Calculated properties

When the (001) surface of W2MoSi6 (space group C222) (19.8 Å film) is calculated with PBE (remark: doubtful: it includes the strain energy of another functional's geometry), the E_surf is 1.97 J m-2.
We ran MACE-MPA-0 (machine-learned potential) on neutral zinc on the indium site (site 1 of 2) in defect chalcopyrite In₂ZnSe₄ (35-atom simulation cell, with respect to the elemental phases) and found that its defect formation energy is 0.36 eV.
When a sheet of I-Cu2WS4 (space group I-42m) (1 layer) is calculated with PBE+D3(BJ), the mean distance to the closest neighbouring atom is 2.264 Å, the thickness between the outermost atoms is 2.615 Å and the unit-cell parameter a is 5.395 Å.
When a (111) film of La3In (about 9 Å thick, with Al for the outermost In) is calculated with PBE, the density of states N(E) averaged over approximately EF ± 0.2 eV is 1.370 states/eV per atom.
We ran revTPSS on neutral aluminum on the antimony site in ordered AlSb₀.₅P₀.₅ (space group #115) (32-atom simulation cell, with respect to the elemental phases) (remark: doubtful: it includes the strain energy of another functional's geometry) and found that its defect formation energy is 2.54 eV.
When Be (112̄0) (space group #194) (thickness t = 10.2 Å) is calculated with r²SCAN (remark: doubtful: it includes the strain energy of another functional's geometry), the E_surf is 2.16 J m-2. In the lab, Be (hcp, P63/mmc) shows a mean surface energy of 1 J/m².
We ran PBE on ordered Cd₀.₇₅Zn₀.₂₅Te₀.₅Se₀.₅ (space group #35) and found that its mean atomic volume is 31.2 A^3/atom.
We ran PBEsol on ordered CdSe₀.₅Te₀.₅ (112̄0) (space group #160) (thickness t = 9.1 Å) and found that its ionization potential (IP) is 5.53 eV.
We ran PBEsol+U on zircon-type CrCaO₄ (remark: doubtful) and found that its hole effective mass mh* harmonically averaged over directions is 4.591 m_e.
We ran PBEsol on ordered Sn₀.₅Ge₀.₂₅Si₀.₂₅ (space group #156) and found that its density of states N(E) averaged over approximately EF ± 0.4 eV is 0.274 states/eV per atom.
We ran PET-MAD-S 1.6 (machine-learned potential) on a neutral tantalum vacancy in beryllium yttrium tantalum silicide (Be₂YTaSi₂) (space group #164) (24-atom simulation cell, with respect to the elemental phases) and found that its defect formation energy is 2.24 eV.
When Fe2Co (space group Fmmm) is calculated with PBEsol, the mean atomic volume is 11.0 A^3/atom.
When a neutral tantalum vacancy in tantalum molybdenum nitride (TaMoN) (space group #129) (cell size N_atoms = 24) is calculated with PBE, the average outward breathing displacement of the defect's nearest neighbours is 0.078 Å and the maximum atomic displacement in the host lattice is 0.100 Å.
When a neutral carbon vacancy (site 3 of 6) in HfSiC₂ (space group #156) (36-atom simulation cell, with respect to the elemental phases) is calculated with MACE-MPA-0+D3(BJ) (machine-learned potential), the defect formation energy is -0.53 eV.
We ran PBEsol on ordered Sn₀.₇₅Si₀.₂₅O₂ (space group #71) and found that its mean atomic volume is 11.0 A^3/atom.
When phosphorus replacing tellurium (site 3 of 3) in ordered MoS₀.₂₅SeTe₀.₇₅ (space group #6) (site fraction 1/6) is calculated with rVV10, the unit-cell parameter a is 5.898 Å, the b-axis length is 3.411 Å, the unit-cell edge length c is 13.42 Å, the average distance from the dopant site to its 3 nearest neighbors is 2.421 Å and the change in average atomic volume is -2.112 %.
We ran PBE on CsOs2O6 (space group I41/amd) and found that its density of states N(E) averaged over approximately EF ± 0.4 eV is 0.590 states/eV per atom.
We ran PET-OMat-S+D3(BJ) (machine-learned potential) on chlorine replacing selenium (site 4 of 4) in ordered Hf₀.₅Zr₀.₅Se₂ (space group #164) (site fraction 1/24) and found that its energy of substitution is -0.78 eV.
When TaSiC₂ (space group #156) is calculated with r²SCAN, the computed bandgap energy is 0.00 eV.
We ran LDA on intermetallic MnRh (space group #221) and found that its computed bandgap energy is 0.00 eV.
When the (11-20) surface of InBP2 (space group R3m) (7.3 Å film) is calculated with PBEsol, the CBM depth below vacuum is 4.48 eV.
We ran PBE on neutral hydrogen in an interstitial position in ordered Ge₂Sn₀.₅Si₀.₅N₄ (space group #160) (28-atom simulation cell, with respect to the elemental phases) and found that its defect formation energy is 1.38 eV.
When InAl₂B₃As₆ (space group #8) is calculated with PET-OMat-S (machine-learned potential), the mean atomic volume is 19.5 A^3/atom.
We ran PBEsol on orthorhombic NiSi (110) (space group #62) (thickness t = 8.4 Å) and found that its E_surf is 2.25 J m-2.